orthorhombic RhNiAl2 (Pmma) was studied in PET-OMat-S (machine-learned potential), where its E_form equals -0.84 eV/atom.
tetragonal Nb4Pd3PtSi8 (I-42m) was studied in r2SCAN meta-GGA, where its E_form equals -0.51 eV/atom.